DFT results

* corundum (Al₂O₃), substitutional N on the O site adjacent to substitutional Zn on the Al site, charge -1, spin 1/2, about C1 symmetry, nucleus: Al with 5 O at 1.87 to 1.98 Å and 1 N at 1.88 Å, 1.88 Å from the atom with the most spin: r2SCAN on HSE06 geometries ²⁷Al nuclear quadrupole coupling constant (NQCC) -6.21 MHz, Voronoi atomic spin population ρ 0.000 electrons
* wurtzite AlN [P6₃mc], substitutional Sb on the N site, charge +1, spin 1/2, about C3v symmetry, nucleus: Al with 4 N at 1.88 to 1.90 Å, 3.56 Å from the atom with the most spin, mean of 6 alike: hybrid DFT (HSE06) ²⁷Al nuclear quadrupole coupling constant (NQCC) 2.16 MHz, η 0.82, Voronoi atomic spin population ρ 0.000 electrons